| compound | space group | case | functional | remark | result |
|---|---|---|---|---|---|
| wurtzite GaN | P63mc | Fe on Ga's site next to Ge on Ga's site, charge +1, spin 5/2, about Cs symmetry, nucleus: Ga with 4 N at 1.93 to 1.99 Å, 3.18 Å from the atom with the most spin, mean of 2 alike | HSE | - | e²qQ/h for ⁶⁹Ga 12.8 MHz; nuclear quadrupole coupling asymmetry η 0.42; spin density integrated over the atom's Voronoi cell 0.009 electrons; integrated s spin density inside the atomic PAW sphere 0.002 electrons; Np↑ − Np↓ in the atom's PAW sphere 0.005 electrons; d contribution to the site's PAW-sphere spin magnetisation 0.004 electrons |
| β-Ga2O3 | C2/m | S substituting for O, charge +3, spin 1/2, on the O site with 3 Ga at a mean 1.91 Å, about C1 symmetry, nucleus: Ga with 5 O at 1.89 to 2.03 Å and 1 S at 2.51 Å, 2.51 Å from the atom with the most spin | PBEsol on HSE06 geometries | this charge is never the stable one; the sign means little, as η is near 1 | e²qQ/h for ⁶⁹Ga -9.72 MHz |